1. monoclinic zinc selenate(001) slab (P2/c), 9.6 Å thick: PBEsol (remark: doubtful: the cells may differ in a second way, such as a distortion that only some of them made, so their differences needn't come from the stated change) ionization potential (IP) 8.21 eV
2. antimony selenide, V_Se^0 center (site 2 of 3) in a sheet, simulation box of 30 atoms: PBE ionization potential (IP) 4.96 eV
3. monoclinic AlNO4(100) slab (P2_1), 3.9 Å thick: PBE0@PBE ionization potential (IP) 9.78 eV
4. BiSb3S3Te3, sheet: PBEsol (remark: doubtful) ionization potential (IP) 5.30 eV
5. SnSiO4 (Cmmm), (010) surface, 12.9 Å film: PBE ionization potential (IP) 7.22 eV
6. rhombohedral GeBi2Te4 (R-3m), 2D slab, 2 layers thick: vdW-DF-C09 ionization potential (IP) 4.85 eV
7. hexagonal ordered Ge0.75Si0.25(10-10) slab (P6_3mc), 13.6-Å-thick slab passivated with hydrogen: rSCAN ionization potential (IP) 4.52 eV
8. rhombohedral AlGaO3(10-11) slab (R-3), 8.1 Å thick: PBE ionization potential (IP) 7.22 eV